Calculated properties

With r2SCAN, we obtain for a neutral Sb-site vacancy (6-fold site) in YPd<sub>6</sub>Sb<sub>4</sub> (#187) (33-atom supercell) an average outward displacement of the defect's nearest neighbors of -0.228 Å and a maximum displacement of a host atom from its unrelaxed position of 0.936 Å.
With r2SCAN, we obtain for neutral antisite Mn on the Mo sublattice in Mo<sub>2</sub>CrMn<sub>3</sub> (#166) (24-atom supercell) (remark: doubtful) an average outward displacement of the defect's nearest neighbors of -0.010 Å and a maximum displacement of a host atom from its unrelaxed position of 0.081 Å.